First-principles data

According to ωB97X-D3(BJ), the pre-reactive complex of the abstraction YCl₃ + CH₃ → YCl₂ + CH₃Cl in the gas phase (doublet) has an Y–Cl distance (bond broken in the reaction) of 2.44 angstrom, a Mayer bond order (MBO) of the Y–Cl bond cleaved during the reaction of 1.00, a C-Cl internuclear distance for the bond formed in going from reactants to products of 3.78 angstrom and a Mayer bond order of the new C–Cl bond made by the reaction of 0.00.